CaCuP₂ [Fmm2] / r²SCAN / Cu 3d PDOS per atom integrated over occupied states: 9.7 / centre of gravity of the occupied Cu 3d states with respect to the Fermi energy: -3.27 eV / P 3p PDOS per atom integrated over occupied states: 4.1 / centre of gravity of the occupied P 3p states with respect to the Fermi energy: -3.06 eV
Ca₂NiAl₄Ge₂ [I4/mmm] / r²SCAN / Ni 3d PDOS per atom integrated over occupied states: 8.9 / centre of gravity of the occupied Ni 3d states with respect to the Fermi energy: -2.97 eV / Al 3p PDOS per atom integrated over occupied states: 2.2 / centre of gravity of the occupied Al 3p states with respect to the Fermi energy: -4.29 eV / Ge 4s PDOS per atom integrated over occupied states: 1.5 / centre of gravity of the occupied Ge 4s states with respect to the Fermi energy: -8.79 eV
Rh₄Ir₅ [Immm] / r²SCAN / Rh 4d PDOS per atom integrated over occupied states: 8.1 / centre of gravity of the occupied Rh 4d states with respect to the Fermi energy: -3.25 eV / Ir 5d PDOS per atom integrated over occupied states: 7.8 / centre of gravity of the occupied Ir 5d states with respect to the Fermi energy: -3.91 eV
CaAg2NpCl8 [P2/m] / r²SCAN+rVV10 / Ag 4d PDOS per atom integrated over occupied states: 9.9 / occupied Ag 4d band centre relative to the VBM: -1.84 eV / Np 6d PDOS per atom integrated over occupied states: 2.1 / Np 5f PDOS per atom integrated over occupied states: 3.9 / occupied Np 5f band centre relative to the VBM: -1.37 eV / Cl 3p PDOS per atom integrated over occupied states: 5.5
LaAgSb₂ [P4/nmm] / r²SCAN+rVV10 / Sb 5s PDOS per atom integrated over occupied states: 1.6 / centre of gravity of the occupied Sb 5s states with respect to the Fermi energy: -9.13 eV / Sb 5p PDOS per atom integrated over occupied states: 3.6 / centre of gravity of the occupied Sb 5p states with respect to the Fermi energy: -2.44 eV
HfZr₂Co₄As₄ [Pm] / r²SCAN / As 4s PDOS per atom integrated over occupied states: 1.5 / centre of gravity of the occupied As 4s states with respect to the Fermi energy: -12.29 eV / As 4p PDOS per atom integrated over occupied states: 3.8 / centre of gravity of the occupied As 4p states with respect to the Fermi energy: -4.51 eV
BaLaCuO₃ [Cmcm] / r²SCAN / Cu 3d PDOS per atom integrated over occupied states: 9.5 / occupied Cu 3d band centre relative to the VBM: -1.62 eV / O 2p PDOS per atom integrated over occupied states: 5.0 / occupied O 2p band centre relative to the VBM: -2.34 eV
Pt₄Au₅ [I4/mmm] / r²SCAN / Pt 5d PDOS per atom integrated over occupied states: 9.1 / centre of gravity of the occupied Pt 5d states with respect to the Fermi energy: -2.68 eV / Au 5d PDOS per atom integrated over occupied states: 9.7 / centre of gravity of the occupied Au 5d states with respect to the Fermi energy: -4.18 eV
SrAu2Zn2 [I4/mmm] / r²SCAN / Au 5d PDOS per atom integrated over occupied states: 9.8 / centre of gravity of the occupied Au 5d states with respect to the Fermi energy: -4.87 eV / Zn 3d PDOS per atom integrated over occupied states: 10 / centre of gravity of the occupied Zn 3d states with respect to the Fermi energy: -7.52 eV
BaMo₃Te₃ [P6₃/m] / r²SCAN+rVV10 / Te 5p PDOS per atom integrated over occupied states: 4.6 / centre of gravity of the occupied Te 5p states with respect to the Fermi energy: -4.15 eV
NiAs-type iron monoantimonide [P6₃/mmc] / r²SCAN / Fe 3d PDOS per atom integrated over occupied states: 6.8 / centre of gravity of the occupied Fe 3d states with respect to the Fermi energy: -2.68 eV / Sb 5s PDOS per atom integrated over occupied states: 1.7 / centre of gravity of the occupied Sb 5s states with respect to the Fermi energy: -9.93 eV / Sb 5p PDOS per atom integrated over occupied states: 3.6 / centre of gravity of the occupied Sb 5p states with respect to the Fermi energy: -3.74 eV
Li₅MnO₄ [P1̄] / r²SCAN+U / Mn 3d PDOS per atom integrated over occupied states: 5.0 / occupied Mn 3d band centre relative to the VBM: -2.92 eV / O 2p PDOS per atom integrated over occupied states: 5.3 / occupied O 2p band centre relative to the VBM: -1.88 eV
magnesium dinitrate [Pa3̄] / r²SCAN / N 2p PDOS per atom integrated over occupied states: 1.8 / occupied N 2p band centre relative to the VBM: -7.49 eV / O 2p PDOS per atom integrated over occupied states: 4.6 / occupied O 2p band centre relative to the VBM: -2.92 eV
LaGe₃ [P6₃/mmc] / r²SCAN / La 5d PDOS per atom integrated over occupied states: 2.2 / centre of gravity of the occupied La 5d states with respect to the Fermi energy: -3.25 eV / La 4f PDOS per atom integrated over occupied states: 0.3 / centre of gravity of the occupied La 4f states with respect to the Fermi energy: -1.37 eV / Ge 4s PDOS per atom integrated over occupied states: 1.5 / centre of gravity of the occupied Ge 4s states with respect to the Fermi energy: -8.18 eV
Mn2CuZn6 [P6/mmm] / r²SCAN / Mn 3d PDOS per atom integrated over occupied states: 5.8 / centre of gravity of the occupied Mn 3d states with respect to the Fermi energy: -3.12 eV / Cu 3d PDOS per atom integrated over occupied states: 9.8 / centre of gravity of the occupied Cu 3d states with respect to the Fermi energy: -3.23 eV / Zn 3d PDOS per atom integrated over occupied states: 10 / centre of gravity of the occupied Zn 3d states with respect to the Fermi energy: -7.89 eV
ZrCoGa₂ [I4mm] / r²SCAN / Zr 4d PDOS per atom integrated over occupied states: 3.1 / centre of gravity of the occupied Zr 4d states with respect to the Fermi energy: -2.41 eV / Co 3d PDOS per atom integrated over occupied states: 8.0 / centre of gravity of the occupied Co 3d states with respect to the Fermi energy: -1.59 eV / Ga 4s PDOS per atom integrated over occupied states: 1.1 / centre of gravity of the occupied Ga 4s states with respect to the Fermi energy: -6.93 eV